Hf₃ZrSe₃Te₅ [P3m1], at 4 GPa
functional: HSE06+D3(BJ)
theoretical band gap E_g: 0.00 eV

wurtzite-stannite Cu₂CdGeS₄ [Pmn2₁], +1.6% uniaxial strain along [001], other dimensions held
functional: PBEsol
electron band mass: 0.09 m_e